- Au8Zn2Tl [C2/m]: SOGGA11 E_form -0.08 eV/atom
- Cu2FeGeSe4 [Pmn21]: DFT (LDA) (remark: not the ground state; doubtful: it includes the strain energy of another functional's geometry) E_form -0.01 eV/atom
- Bi2MgO4 [C2/m]: DFT-HSE06 E_form -1.41 eV/atom
- V2PdLi [P4/mmm]: DFT-r2SCAN E_form 0.09 eV/atom